Simulation summary

crystal & space group & system & functional & log10 of the Cu tracer diffusivity (or its upper bound) at 600 K in the defect-free crystal from universal MLIP molecular dynamics [cm²/s] & base-10 logarithm of the copper ionic conductivity (or its upper limit) in the pristine crystal at 600 K from molecular dynamics with a universal interatomic potential [S/cm] & activation energy of copper self-diffusion in the pristine crystal from universal-potential molecular dynamics [eV] \\
\hline
Cu$_5$Ga$_3$S$_7$ & P1 & element: Cu, temperature: 600, vacancies: 0 & PET-MAD, by classical dynamics & -5.69 & -0.68 & 0.22 \\